We ran r2SCAN+U, with HSE06's ε∞ on Sr7Cu16FeO24 (Cm) and found that its static dielectric constant is 9.9.
When hexagonal Na6ZnO4 (P6_3mc) is calculated with r2SCAN+rVV10, the formation energy is -1.49 eV per atom.
We ran r2SCAN+rVV10 on orthorhombic MgSnN2 (Pna2_1) and found that its bulk modulus is 135 GPa.
When orthorhombic Ba2Nb2O7 (010) (Cmcm) is calculated with r²SCAN, the surface energy is 0.31 J/m².
When orthorhombic NiPdGa (Pnma) is calculated with r2SCAN+rVV10, the net magnetic moment is 0.00 μB per atom.
When monoclinic Ta2Nb3C4 (C2/m) is calculated with r²SCAN, the shear modulus is 172 GPa and the Young's modulus is 426 GPa.
When CdFe2O4 (Fd-3m) is measured, the band gap is 2.3 eV. When spinel CdFe2O4 (Fd-3m) (start: r²SCAN) is calculated with G0W0 from r2SCAN, the band gap by G0W0 from r2SCAN is 2.83 eV, the least direct gap within one spin by G0W0 from r2SCAN is 2.84 eV, the splitting of the conduction edge between the spins by G0W0 from r2SCAN is 0.00 eV and the splitting of the valence edge between the spins by G0W0 from r2SCAN is 0.00 eV.
We ran r²SCAN on tetragonal ErTiSi (P4/nmm) and found that its formation energy is -0.75 eV per atom.